α-elemental iron, substitutional Li (Li_Fe), 1 in 32
functional: r2SCAN+rVV10
density of states within about 0.4 eV of the Fermi level: 0.748 states/eV per atom
spin polarisation near the Fermi level: -61.42 %
net spin moment of the cell: 81.6 μB
largest spin moment on one atom: 2.846 μB

hexagonal Sc₃O [P6₃/mcm]
functional: LDA
density of states within about 0.4 eV of the Fermi level: 1.123 states/eV per atom

monoclinic V₅Au [P2/m]
functional: LDA
density of states within about 0.4 eV of the Fermi level: 1.056 states/eV per atom

A15 triniobium aluminide, Bi on the Nb site (Bi_Nb), 1 in 24
functional: OFR2
density of states within about 0.4 eV of the Fermi level: 1.007 states/eV per atom

tetragonal NiCuSn₄ [P4/mmm]
functional: HSE06
density of states within about 0.4 eV of the Fermi level: 0.334 states/eV per atom

hexagonal ScAgGe [P6̄m2], Ga on the Ge site (Ga_Ge), 1 in 12
functional: HSE06
density of states within about 0.4 eV of the Fermi level: 0.173 states/eV per atom

monoclinic SrAg₂RhF₈ [P2/m], neutral Ag vacancy (V_Ag), 36-atom cell
functional: HSE06
density of states within about 0.4 eV of the Fermi level: 0.122 states/eV per atom
spin polarisation near the Fermi level: -99.10 %
net spin moment of the cell: 4 μB
largest spin moment on one atom: 0.626 μB

CuAu-type NbIr, Sc on the Nb site (Sc_Nb), 1 in 16
functional: HSE03
density of states within about 0.4 eV of the Fermi level: 0.705 states/eV per atom

trigonal SrLaIr₂Ga₂ [P3̄m1]
functional: PBEsol
density of states within about 0.4 eV of the Fermi level: 0.566 states/eV per atom

NiCu5In2 [P4/mmm], neutral In vacancy (next to 12 Cu), 32-atom cell
functional: HSE06
density of states within about 0.4 eV of the Fermi level: 0.288 states/eV per atom

orthorhombic Ni₆AgIn₄Bi [Imm2], Co on the Ni site (Co_Ni) (site 1 of 2), 1 in 18
functional: PBEsol
density of states within about 0.4 eV of the Fermi level: 0.593 states/eV per atom

Mo5B3 [Fmmm], C substituting for B (10-fold site), 1 in 12
functional: r2SCAN+SOC
density of states within about 0.4 eV of the Fermi level: 0.505 states/eV per atom

Pb6Se5 [C2/m], In substituting for Pb (site 2 of 2), 1 in 18
functional: r2SCAN
remark: doubtful: the cells may differ in a second way, such as a distortion that only some of them made, so their differences needn't come from the stated change
density of states within about 0.4 eV of the Fermi level: 0.187 states/eV per atom

trigonal Pt₅S₅Se₄Te [P3m1], neutral S-on-Pt antisite (S_Pt) (site 1 of 5), 45-atom cell
functional: GFN1-xTB (tight binding)
density of states within about 0.4 eV of the Fermi level: 0.256 states/eV per atom

monoclinic YWO₄ [C2/c]
functional: LDA+U
density of states within about 0.4 eV of the Fermi level: 0.474 states/eV per atom

monoclinic Hf₄Zr₃C₂N₅ [Cm], S on the C site (S_C) (next to 3 Hf and 3 Zr), 1 in 6
functional: optPBE-vdW
density of states within about 0.4 eV of the Fermi level: 0.298 states/eV per atom

Ta₄WSe₁₀, Sb on the Ta site (Sb_Ta) (site 4 of 4) in a sheet, 1 in 8
functional: r2SCAN+SOC
density of states within about 0.4 eV of the Fermi level: 0.371 states/eV per atom

TiHf2TaSe8 [C2/m]
functional: MS-B86bl
density of states within about 0.4 eV of the Fermi level: 0.328 states/eV per atom

tetragonal La₇BiSb₂N₂ [I4/mmm], F on the N site (F_N), 10% F
functional: PBEsol
density of states within about 0.4 eV of the Fermi level: 0.811 states/eV per atom

orthorhombic La₂Cu₃Ge [Fmmm]
functional: r2SCAN
density of states within about 0.4 eV of the Fermi level: 0.614 states/eV per atom

Ti2MnIr2CoAl2 [P-4m2], neutral Ti vacancy, 32-atom cell
functional: HSE06
density of states within about 0.4 eV of the Fermi level: 0.200 states/eV per atom
spin polarisation near the Fermi level: 87.50 %
net spin moment of the cell: 20 μB
largest spin moment on one atom: 4.090 μB

Ta3In [Pm-3n]
functional: r2SCAN
density of states within about 0.4 eV of the Fermi level: 1.169 states/eV per atom

TaNiGa [P31m], Ge substituting for Ga, 1 in 9
functional: PBEsol
density of states within about 0.4 eV of the Fermi level: 0.615 states/eV per atom

hexagonal Hf₃Rh₂Al₃ [P6̄2m]
functional: HSE06
density of states within about 0.4 eV of the Fermi level: 0.377 states/eV per atom